DFT results

La3CuSn2 in Pnma, (201)-oriented surface by GGA-PBEsol → surface energy γ 0.9 J/m²
Mg2PtSi2 in C2/m by r²SCAN → ΔE for the lowest-energy site swap of two unlike atoms 0.75 eV
BaV3O8 in P21/m by r2SCAN+U → net magnetic moment μ 0.0 μ_B/atom
ordered Mg0.2Cd0.8Te in I-4 by r2SCAN+rVV10 → mean atomic volume 34 Å³ per atom